DFT results

- Ga2PAs (space group Pmn2_1, no. 31), -1% biaxial strain parallel to (001): DFT-r2SCAN static dielectric constant κ 12.2
- Al3AsSb2 (space group Imm2): DFT-PBE (remark: doubtful) static dielectric constant κ 13.2
- w-boron nitride, +1.5% (10-10) biaxial strain, out-of-plane dimension fixed: DFT-PBEsol static dielectric constant κ 7.0; vs experiment: unstrained BN (hexagonal, P63/mmc): static permittivity 4 (ceramic, at 1 MHz, hot-pressed)
- Zn2SSe (space group P3m1, no. 156), P = 2 GPa: DFT-PBEsol static dielectric constant κ 9.2
- 2H-copper indium oxide: DFT-PBEsol (remark: doubtful) static dielectric constant κ 8.7
- YScInN3 (space group Imm2, no. 44): DFT-PBE static dielectric constant κ 65.0
- wurtzite gallium(III) nitride (space group P6_3mc, no. 186): DFT-PBEsol static dielectric constant κ 10.4; vs experiment: static permittivity 8.9 (300 K)
- lanthanum lutetium oxide (space group P3m1, no. 156): DFT-PBEsol static dielectric constant κ 21.1; vs experiment: LaLuO3 (perovskite, Pnma): static permittivity 22 (single crystal)